Computed values

| formula | space group | theory | remark | result |
|---|---|---|---|---|
| orthorhombic Bi2 S2 Se1 | Immm | r2SCAN | without LO-TO splitting | highest Γ-point phonon frequency 215 cm-1 |
| orthorhombic Cu1 Ni1 Sc1 | Cmcm | HSE03 | - | DOS within ~0.2 eV of EF 0.545 states/eV per atom |